{"formula": "monoclinic Ca2 N8 Si5", "sg": "No. 9", "xc": "an estimate of the branch point (r2SCAN+rVV10)", "charge neutrality level above the VBM [eV]": 1.68}
{"formula": "zinc-blende GeSi", "sg": "F-43m", "xc": "an estimate of the branch point (r2SCAN)", "charge neutrality level above the VBM [eV]": -0.17}